DFT results

compound	space group	system	theory	volume [Å³ per atom]
Sr2Ag2PAs	P-6m2	at 1 GPa	HSE06	23.8
OsB	P-6m2	-	TPSS	10.4